Computed values

Task: estimate the LDA result for Ir3Te2 (iridium telluride) (R32, #155).
Answer: density of states within about 0.2 eV of the Fermi level 0.826 states/eV per atom